1. In7P2As2Sb3 (R3m): vdW-DF (remark: doubtful: it includes the strain energy of another functional's geometry) ΔH_f -0.1 eV/atom
2. orthorhombic Ti-W compound Ti3W (Immm): DFT-PBEsol ΔH_f 0.0 eV/atom
3. orthorhombic zirconium molybdenum germanide (Zr2MoGe6) (C222): DFT (r2SCAN) ΔH_f -0.4 eV/atom
4. trigonal Cu-Ni-Sn compound CuNi7Sn8 (P-3m1): SevenNet-0 (machine-learned potential) ΔH_f -0.2 eV/atom
5. Cs2GaInI6 (P4/mmm): DFT-PBEsol ΔH_f -1.1 eV/atom
6. Nb6AlSnC2 (Fm-3m): WC (remark: doubtful: it includes the strain energy of another functional's geometry) ΔH_f -0.2 eV/atom
7. orthorhombic BaAg2SiS3Se (Cmc21): vdW-DF-C09 (remark: doubtful: it includes the strain energy of another functional's geometry) ΔH_f -1.0 eV/atom
8. PtIn2SnO6 (R3): DFT (r2SCAN) ΔH_f -1.3 eV/atom
9. MoCoNi2Si5 (Imm2): SCAN (remark: doubtful: it includes the strain energy of another functional's geometry) ΔH_f -0.3 eV/atom
10. tetragonal lead iron molybdenum oxide (Pb2FeMoO6) (P4/mmm): TPSS (remark: doubtful: it includes the strain energy of another functional's geometry) ΔH_f -1.5 eV/atom
11. orthorhombic V-Pd-Pt compound V2Pd3Pt3 (Fmmm): r²SCAN+rVV10 ΔH_f -0.4 eV/atom
12. Mg4MnPd5 (P4/mmm): DFT-PBEsol (remark: not the ground state) ΔH_f -0.6 eV/atom